AuCs₄Cl₃ in P4/mmm by the Bethe-Salpeter equation (on r²SCAN's bands) -> binding energy of the lowest singlet exciton by the Bethe-Salpeter equation 0.939 eV, height of the first bright exciton above the lowest singlet 0.000 meV, separation of the lowest singlet from the first that isn't dark 0.000 meV, total oscillator strength of the first bright exciton 1.57 per nm³, best-polarised oscillator strength of the first bright exciton 4.7 per nm³, height of the lowest singlet exciton above the lowest triplet 670.4 meV
cubic perovskite CaCsF₃ in Pm-3m, gap: G0W0 by the Bethe-Salpeter equation (on r²SCAN's bands) -> binding energy of the lowest singlet exciton by the Bethe-Salpeter equation 1.374 eV, height of the first bright exciton above the lowest singlet 0.000 meV, total oscillator strength of the first bright exciton 21.67 per nm³, best-polarised oscillator strength of the first bright exciton 21.7 per nm³, height of the lowest singlet exciton above the lowest triplet 301.3 meV